Computed values

the reaction Nb(CH3)3Cl2* → Nb(CH3)2Cl2* + CH3* on Si-terminated NbSi2(10-12) / optB88-vdW//rev-vdW-DF2 (remark: this method puts whole depositions too far uphill; the surface itself rearranges) / reaction energy E_rxn, non-interacting separate adsorbates -1.53 eV
cassiterite (SnO₂), Cᵢ center, optimal growth conditions for doping, C at 0 eV on a chemical-potential scale where the pure element is 0 / r2SCAN with HSE06 band edges (remark: a lower state may be missing; an unsure finite-size correction; not checked against measurements) / charge-state +4 formation energy (EF at the VB maximum) -4.80 eV / formation energy with the Fermi level at midgap 0.90 eV
Si₀.₅Ge₀.₅(100)(2×1) with one Cl per dimer atom, etch step (*Ge)(*GeCl)(*Si)SiCl + H(g) → (*Ge)(*Si)SiHCl + *GeCl• (H• breaking the Si-Ge dimer bond, from the Si side), 1.22 nm² slab cell / rev-vdW-DF2//r2SCAN+rVV10 (remark: not checked against measurements; one random arrangement of the alloy) / reaction energy relative to the separated reactants -1.47 eV / reaction energy from the separated reactants to the product, at the best site found -1.63 eV
reactant-complex minimum on the gas-phase potential energy surface for the silylation RuF₅ + SiH₄ → Ru(SiH₃)F₄ + HF, quartet state / ωB97X-D3(BJ) / H-F bond distance (bond that forms during the reaction) 2.39 Å / Mayer bond index of the H-F bond that the reaction creates 0.00